Simulation summary

Cu2ZnSiTe2S2 in C2 by r²SCAN+rVV10 -> ΔH_f -0.4 eV per atom